When cubic copper nitride (Pm-3m, no. 221) (+1.5% uniaxial strain along [111]) is calculated with r2SCAN, the strain energy per atom is 0.533 meV/atom and the uniaxial stress (+ tensile, − compressive) is 0.850 GPa.
When tetragonal Al5Ru3 (P4mm, no. 99) is calculated with PBEsol, the elastic tensor component C33 is 192.5 GPa, the elastic tensor component C44 is 74.14 GPa, the Poisson's ratio (Hill) is 0.252, the isotropic aggregate VP is 6.244 km s⁻¹, the speed of sound (shear waves, polycrystal) is 3.596 km s⁻¹ and the Debye temperature from elastic constants is 486.0 K.